Simulation summary

Q: What does GGA-PBEsol give for a neutral Pt vacancy (next to 6 Ag and 6 Pt) in Pt3Ag2 (R-3m) (35-atom cell, Pt-rich)?
A: The formation energy is 1.75 eV.

Task: estimate the GGA-PBEsol result for a Cd dopant on an Y site (CdY) in hexagonal Y2O3 (P-3m1) (1 out of 18).
Answer: substitution energy 8.17 eV

Task: estimate the r²SCAN result for Mn substituting for In (site 1 of 2) in InSb (Cmcm) (16.7% Mn).
Answer: density of states within about 0.4 eV of the Fermi level 0.364 states/eV per atom, spin polarisation near the Fermi level 2.41 %, net spin moment of the cell 4.769 μB and largest spin moment on one atom 4.640 μB

Q: What does OFR2 give for Se substituting for N (next to 3 Hf and 3 Zr) in Hf3Zr4TiN8 (R-3m) (1 in 16) (remark: doubtful: it includes the strain energy of another functional's geometry)?
A: The substitution energy is 5.13 eV.